Computed values

Formula, Space group, System, Method, Remark, Result
Ir-Cu-Zn compound Ir2CuZn, P4mm, "ε_[100] = -0.75%, uniaxial", r2SCAN+rVV10, -, cell volume per atom 13.3 A^3/atom
HgZnS2, Cm, -, DFT-HSE06, -, theoretical bandgap energy 1.53 eV
MgCd2HgTe4, Pm, -, vdW-DF2, doubtful: it includes the strain energy of another functional's geometry, formation energy from the elements -0.45 eV/atom
titanium gallium germanide Ti4GaGe, P4/mmm, -, DFT-PBEsol, -, formation energy from the elements -0.47 eV/atom